First-principles data

r²SCAN gives TiNbVSn (F-43m) a reflectance (450 nm) of 59 %, a reflectance (550 nm) of 51 %, a reflectance (633 nm) of 49 % and a reflectance (650 nm) of 49 %.
r²SCAN gives La4GaAl3 (Pmm2) an electrons per atom (filled shells, La 5d) of 2.1, a band centre from the Fermi level (filled shells, La 5d) of -1.25 eV, an electrons per atom (filled shells, La 4f) of 0.1, a band centre from the Fermi level (filled shells, La 4f) of -0.87 eV, an electrons per atom (filled shells, Ga 4s) of 1.1 and a band centre from the Fermi level (filled shells, Ga 4s) of -5.97 eV.